{"formula": "Be2Zn3Se3Te2", "sg": "No. 160", "xc": "GW (G0W0 from r2SCAN)", "calculated energy gap [eV]": 2.22}
{"formula": "PdNb2S6", "sg": "No. 12", "case": "+1% [010] uniaxial strain", "xc": "r2SCAN+D3(BJ)", "d_max from Pd to its first coordination shell [angstrom]": 2.338, "mean lateral strain ε_lat [%]": -0.192}
{"formula": "YZrSbO6", "sg": "No. 162", "xc": "LDA", "remark": "doubtful: it includes the strain energy of another functional's geometry", "relative energy vs. P312 ordering [meV atom⁻¹]": 9.057}
{"formula": "Fe2CoAlC", "sg": "P4/mmm", "case": "at 3 GPa", "xc": "LDA", "magnetic moment per atom [μ_B/atom]": 0.08}
{"formula": "Mg4WTe3O16", "sg": "No. 5", "case": "-3% biaxial strain in (001), no Poisson relaxation", "xc": "HSE06", "calculated energy gap [eV]": 4.51}
{"formula": "Hf2SnS5Se", "sg": "No. 156", "case": "under biaxial strain of +1.5% in the (0001) plane", "xc": "HSE06+D3", "calculated energy gap [eV]": 1.45}
{"formula": "Pd3Au3In2", "sg": "No. 47", "xc": "PBEsol", "remark": "doubtful: two programs disagree under PBEsol", "193 nm refractive index": 1.508}
{"formula": "MgCd3S3Se", "sg": "No. 47", "case": "+1.5% biaxial strain in (100), no Poisson relaxation", "xc": "r2SCAN", "strain energy [meV atom⁻¹]": 4.500, "average in-plane stress (tensile positive) [GPa]": 2.580}